Simulation summary

compound & space group & system & theory & remark & result \\
\hline
Si dangling bond (backed by two Si and one O) with added H near the interface of La-doped HfO2/SiO2 on Si(001) & - & 0.4 Å into the Si from interface 4, the lower (001) face of Si against SiO2 & HISS & one site in one model; a lower structure may be missing; the same calculation in HSE06 missed its lab check & E(products) − E(reactants) for passivation by atom exchange with molecular H2, with εF at silicon midgap -1.45 eV \\
NiHg4 intermetallic & Im-3m & r2SCAN structure & HSE & - & vF (Fermi-surface average) 8.69 ×10⁵ m/s \\
bare Cu(111) & - & full inhibitor layer of trimethoxy(phenyl)silane (bound by SiPh(OMe)3 → SiC9H13O3* + ½ H2), 1.48 nm² cell, 2.0 molecules per nm² & optB88-vdW//r2SCAN+rVV10 & r2SCAN+rVV10 missed its lab check on layers' densities and losses; the full layer is unfavourable at 200 °C and 100 Pa; this layer may not form & average reaction energy per molecule -0.18 eV; reaction energy for returning the most weakly bound molecule to the layer -0.20 eV \\
indium gallium zinc oxide (InGaZnO4) & P2/m & In interstitial, with its cations ordered, in its lowest form at each charge & DD-r2SCAN & not checked against measurements & V_rel (q = +3, EF = VBM) 30.1 Å³; V_rel (q = +3, EF = CBM) 41.2 Å³; dE_f/dε_∥ ((001) biaxial strain, tension positive, charge state +3, EF = E_VBM) 212 meV/%; ∂E_form/∂ε for [100] uniaxial loading with free lateral relaxation, tensile strain positive, charge +3, Fermi energy at the VBM 3 meV/% \\
gaseous CoF4⁺ & - & septet, cation of: cobalt tetrafluoride & ωB97M-V//ωB97X-D3(BJ) & the triplet is spin-contaminated, so the true gap may differ much; a ground state's spin is unsure & electronic energy of the triplet relative to the septet 0.35 eV \\
Hf(OMe)4 adsorbed on amorphous SiO2 with 4.1 F per nm² & - & coverage 0.69 per nm², intact & ωB97M-V//r2SCAN+rVV10 & not checked against measurements; one small patch, and a learned potential made the glass; counts from the monomer, though the vapour can be largely dimers; the surface is metastable, as it has a lower form; at best metastable, as a reacted form is lower in r2SCAN+rVV10 & E_ads (negative for stable adsorption) -1.31 eV \\
*NH3 + *I → *NH2 + *HI on Mo(321) & - & - & harmonic transition-state theory on optB88-vdW//rev-vdW-DF2 & the same calculation in rev-vdW-DF2 missed its lab check on barriers & log10 k_fwd (s⁻¹ per site, unit coverages) at 200 °C -1.6; log10 k_fwd (s⁻¹ per site, unit coverages) at 300 °C 0.8; log10 k_fwd (s⁻¹ per site, unit coverages) at 400 °C 2.5; log10 of the backward rate constant in site⁻¹ s⁻¹ at 300 °C and unit coverages 10.4 \\
an extra Al atom in borophosphosilicate glass with three B and two P to 14 Si & - & mean over cells' lowest sites & r2SCAN+rVV10 on r2SCAN geometries & not checked against measurements; the glass is a bond-switching model & (+3/+1) defect level above the top of the valence band 0.70 eV; (+1/0) defect level above the top of the valence band 3.52 eV \\